Compound, Case, Functional, Remark, Quadrupole interaction constant eQV_zz/h for zirconium-91 [MHz]
monoclinic ZrO2, "Rh on the Zr site (Rh_Zr), charge +2, spin 3/2, about C1 symmetry, nucleus: Zr with 7 O at 2.03 to 2.29 Å, 3.8 Å from the atom with the most spin", DD-PBE0 on HSE06 geometries, "not checked against measurements; a lower, rearranged state exists", -43.4